Computed values

monoclinic ZrO2, defect pair of Sc at the Zr position and an O vacancy defect, charge +1, on the O site with 3 Zr at 2.05 to 2.16 Å, atom: Zr with 6 O at 2.03 to 2.16 Å, 2.3 Å from the defect
functional: HSE06 ΔSCF on r2SCAN geometries
remark: such values missed their lab check, which had only other elements
core-level Zr 3d binding-energy shift (relative to the perfect crystal): 0.36 eV

alpha-Al2O3 in R-3c, Ca on Al's site next to Zr on Al's site, charge 0, atom: Zr with 6 O at 2.02 to 2.08 Å, part of the defect
functional: PBEsol ΔSCF on r2SCAN geometries
remark: such values missed their lab check, which had only other elements
core-level Zr 3d binding-energy shift (relative to Zr on Al's site at charge +1): -0.67 eV

o-Hf0.5Zr0.5O2(100)/a-SiO2 heterostructure, Zr atom (bonded to 1 H at 2.02 Å and 6 O at 2.15 to 2.33 Å; bonded to the added H; 1.5 Å into the orthorhombic Hf0.5Zr0.5O2 from the interface) at an O vacancy with added H (charge 0; spin moment 1 μB; 0.7 Å into the orthorhombic Hf0.5Zr0.5O2 from the interface) in a stack
functional: HSE06 ΔSCF
remark: atoms' shifts narrowly missed their lab check; one small model of the interface; the alloy is an ordered stand-in; the mean of any spin-split line
core-level Zr 3d binding-energy shift (relative to the same atom without the defect): -1.62 eV

Hf0.5Zr0.5O2/SiO2 on Si(001), Zr atom (bonded to 6 O at 2.01 to 2.34 Å; 2.2 Å from the defect's centre; 3.1 Å into the amorphous Hf0.5Zr0.5O2 from the SiO2/Hf0.5Zr0.5O2 interface nearest the channel's lower face) at an O vacancy (charge 0; 0.9 Å into the amorphous Hf0.5Zr0.5O2 from the SiO2/Hf0.5Zr0.5O2 interface nearest the channel's lower face) in a stack
functional: r2SCAN ΔSCF on HSE06 geometries
remark: atoms' shifts narrowly missed their lab check; one small model of the interface; without the defect, a final state kept from drawing electrons into an empty level; a final state kept from drawing electrons into an empty level
core-level Zr 3d binding-energy shift (relative to the same atom without the defect): -0.36 eV

cubic Y2O3 in Ia-3, defect pair of Zr at the Y position and an O self-interstitial, charge -1, on the Y site with 6 O at 2.25 to 2.33 Å, atom: Zr with 7 O at 2.06 to 2.48 Å, part of the defect
functional: r2SCAN ΔSCF
remark: such values missed their lab check, which had only other elements
core-level Zr 3d binding-energy shift (relative to Zr on Y's site at charge +1): -0.62 eV
initial-state part of the Zr 3d shift (relative to Zr on Y's site at charge +1): -0.56 eV
final-state (screening) part of the Zr 3d shift (relative to Zr on Y's site at charge +1): -0.06 eV